Calculated properties

Compound, Space group, Functional, Result
CoAlGe, P4/nmm, HSE06, elastic stiffness constant C13 79.14 GPa; elastic stiffness constant C33 315.5 GPa; elastic stiffness constant C44 67.08 GPa; maximum spin magnetic moment on a single atom 0.914 μB; Hill-averaged Poisson ratio 0.246; polycrystalline P-wave velocity 6.151 km s⁻¹
Sr₂PdH₄, I4/mmm, PBEsol, elastic stiffness constant C13 24.16 GPa; elastic stiffness constant C33 77.34 GPa; elastic stiffness constant C44 16.87 GPa; Hill-averaged Poisson ratio 0.270; polycrystalline P-wave velocity 3.925 km s⁻¹; transverse acoustic velocity v_T in polycrystalline form 2.205 km s⁻¹